DFT results

gallium phosphide (-1% uniaxial strain along [110]) was studied in PW91, where its calculated min. direct gap equals 1.796 eV. Measurements on unstrained GaP (F-43m) find a smallest direct gap of 2.74 eV. monoclinic SnNa<sub>2</sub>CSiO<sub>7</sub> [P2<sub>1</sub>/m, no. 11] was studied in MACE-MPA-0 (machine-learned potential), where its heat of formation equals -2.13 eV/atom. Within PBE, ScAlN2 [C2/m] is found to have an orientationally averaged effective hole mass (harmonic average) of 0.423 m_0. Within MACE-MPA-0+D3(BJ) (machine-learned potential), orthorhombic Ta<sub>2</sub>LiKO<sub>6</sub> [Cmmm, no. 65] is found to have a heat of formation of -2.82 eV/atom.